oxygen vacancy containing two hydrogen atoms, low-density amorphous InGaZnO₄, 5.53 g/cc
functional: DFT-HSE06
remark: a learned potential made the glass; not checked against measurements
standard deviation over sites of the reaction energy per H of filling the vacancy from H2 gas (charge 0 when empty and 0 when filled, Fermi level at the conduction band minimum): 0.34 eV
standard deviation over sites of the reaction energy per H of filling the vacancy from H2 gas (charge +2 when empty and 0 when filled, Fermi level at the conduction band minimum): 0.38 eV